Task: estimate the r2SCAN with the gap of HSE06, with independent particles result for TmGeO (P-3m1).
Answer: Im(ñ) of the film at 365 nm 1.78 and film RI at 365 nm 4.06

Q: What does r2SCAN, with independent particles give for Sc3Ru3RhSn (R-3m)?
A: The Im(ñ) of the film at 365 nm is 2.42 and the film RI at 365 nm is 3.73.

Q: What does r2SCAN+rVV10 with the gap of HSE06, with independent particles give for AgPb₂Te₄Y (Cmmm)?
A: The Im(ñ) of the film at 365 nm is 2.98 and the film RI at 365 nm is 2.64.

Task: estimate the r2SCAN+U, with independent particles result for Nb₁₁O₁₂V (I4/mmm).
Answer: Im(ñ) of the film at 365 nm 2.38 and film RI at 365 nm 1.85

Task: estimate the r2SCAN with the gap of HSE06, with independent particles result for AgLi₂Sb (F4̄3m).
Answer: Im(ñ) of the film at 365 nm 2.28 and film RI at 365 nm 4.19

Q: What does r2SCAN+U with the gap of HSE06, with independent particles give for RhVO4 (P43)?
A: The Im(ñ) of the film at 365 nm is 1.89 and the film RI at 365 nm is 2.62.

Task: estimate the r2SCAN, with independent particles result for O₄RuTi (Cmmm).
Answer: Im(ñ) of the film at 365 nm 1.39 and film RI at 365 nm 2.81

Task: estimate the r2SCAN, with independent particles result for InAl3Bi3As (R3m).
Answer: Im(ñ) of the film at 365 nm 2.37 and film RI at 365 nm 4.23

Q: What does r2SCAN with the gap of HSE06, with independent particles give for Bi₂GeS₄ (Pnma)?
A: The Im(ñ) of the film at 365 nm is 1.84 and the film RI at 365 nm is 4.09.